{"formula": "amorphous Al2O3 on β-Ga2O3(-201)", "case": "O atom (bonded to 1 H at 0.96 Å and 3 Ga at 1.95 to 2.22 Å; bonded to the added H; 3.2 Å into the β-Ga2O3 from the interface) at interstitial H (charge +1; 4.0 Å into the β-Ga2O3 from the interface) in a stack", "xc": "HSE06 ΔSCF", "remark": "atoms' shifts narrowly missed their lab check; one small model of the interface; the glass has partly ordered", "O 1s binding energy shift with respect to the same atom without the defect [eV]": 2.64}
{"formula": "amorphous In-Ga oxide (In:Ga = 1:2)", "case": "O atom (neighbours Ga at 1.95 Å (which has 5 O), Ga at 1.99 Å (5 O), In at 2.15 Å (5 O), In at 2.49 Å (5 O); 2.69 Å from the defect) at an O vacancy holding one H (charge +1; as H on metal; the missing O was bonded to 3 In and 1 Ga; nearest metals Ga at 1.9 Å, In at 2.1 Å, In at 2.3 Å, In at 2.7 Å and In at 3.6 Å)", "xc": "HSE06 ΔSCF on r2SCAN geometries", "remark": "not checked against measurements; a learned potential made the glass; without the cell's charged background, about 0.2 eV higher per unit of positive charge", "O 1s core-level binding energy shift relative to the O average in the defect-free film [eV]": 0.28}
{"formula": "amorphous InGaZnO_x (In/Ga/Zn molar ratio 3/1/1)", "case": "O atom (neighbours In at 2.08 Å (which has 5 O), In at 2.22 Å (6 O), In at 2.44 Å (5 O), In at 2.52 Å (5 O); 3.9 Å from the defect) at an O vacancy holding two H (charge 0; as two H on metals; the missing O was bonded to 3 In and 1 Zn; nearest metals In at 2.1 Å, In at 2.1 Å, Zn at 2.3 Å, In at 2.5 Å and Zn at 2.9 Å)", "xc": "r2SCAN ΔSCF", "remark": "not checked against measurements; a learned potential made the glass", "O 1s core-level binding energy shift relative to the O average in the defect-free film [eV]": -0.58}
{"formula": "amorphous In-Zn oxide (In:Zn = 1:2)", "case": "O atom (neighbours Zn at 2.03 Å (which has 4 O), In at 2.09 Å (4 O), In at 2.11 Å (5 O); 2.53 Å from the defect) at an O vacancy holding one H (charge +1; as H on metal; the missing O was bonded to 2 In and 1 Zn; nearest metals Zn at 1.8 Å, In at 2.0 Å, In at 2.3 Å, In at 3.2 Å and Zn at 3.5 Å)", "xc": "HSE06 ΔSCF on r2SCAN geometries", "remark": "not checked against measurements; a learned potential made the glass; without the cell's charged background, about 0.2 eV higher per unit of positive charge", "O 1s core-level binding energy shift relative to the O average in the defect-free film [eV]": 0.41}
{"formula": "silanol-terminated SiO₂ (α-cristobalite, (101) face) with 4.9 single ≡Si–OH sites per nm²", "case": "O atom (in Cl3HMoO2; bonded to H, O and Mo; donating an H bond to O) of the adsorbed product of the step O-MoCl4* + H2O2 → O-MoCl3(OOH)* + HCl (earlier: MoCl5 binds at O-H and loses Cl as HCl), adsorbed at a surface density of 0.61 × 10¹⁴ per cm²", "xc": "PBEsol ΔSCF on r2SCAN+rVV10 geometries", "remark": "not checked against measurements; the product may have lower forms; less sure, as electrons probably drifted into a level that the hole pulls down", "O 1s BE shift (ref. O bound to H and O in H₂O₂ gas) [eV]": -0.71}
{"formula": "zircon-type ZrSiO₄", "case": "F_O–V_O pair, charge -1, atom: O with 1 Si at 1.60 Å and 2 Zr at 2.04 to 2.70 Å, 4.2 Å from the defect", "xc": "r2SCAN ΔSCF", "remark": "such values missed their lab check", "O 1s XPS chemical shift relative to the defect-free host [eV]": -0.88, "initial-state O 1s binding-energy shift with respect to the pristine crystal [eV]": -0.84, "final-state relaxation contribution to the O 1s BE shift from the perfect-lattice value [eV]": -0.04}
{"formula": "a-Al₂O₃ on a-SiO₂", "case": "O atom (bonded to 3 Si at 1.70 to 1.83 Å; 4.1 Å from the defect's centre; 2.0 Å into the amorphous SiO2 from the interface) at an O vacancy (charge +2; 3.1 Å into the amorphous SiO2 from the interface) in a stack", "xc": "PBEsol ΔSCF on HSE06 geometries", "remark": "atoms' shifts narrowly missed their lab check; one small model of the interface; atoms move off their sites; includes this model's interface dipole", "EB − ⟨EB⟩ for O 1s (average taken inside the amorphous Al₂O₃ without the defect) [eV]": 3.29, "O 1s binding energy shift due to initial-state effects, relative to the line averaged over the interior of the amorphous Al₂O₃ before the defect is introduced [eV]": 2.98, "final-state shift ΔEFS(O 1s) vs. the mean line inside a-Al₂O₃ without the defect [eV]": 0.31}
{"formula": "bare β-Ga2O3(010)", "case": "O atom (in CHO2; bonded to C, and to Ga of the surface; one of 2 alike) of reacted HCOOH (split into CHO2 (on Ga) and H (on O)), coverage 0.73 per nm²", "xc": "r2SCAN ΔSCF on r2SCAN+rVV10 geometries", "remark": "not checked against measurements; the surface is metastable, as it has a lower form; other products may be lower", "O 1s XPS chemical shift referenced to the O atom bonded to C in the free HCOOH molecule [eV]": 0.02, "initial-state contribution to the oxygen 1s chemical shift from oxygen bonded to carbon in HCOOH vapour [eV]": 1.86, "core-hole screening part of the O 1s CLS relative to O bonded to C in an isolated HCOOH molecule [eV]": -1.84}